First-principles data

crystal, symmetry, theory, cell volume per atom [Å3/atom]
BaMg2Zn2, I4/mmm, MS-B86bl, 27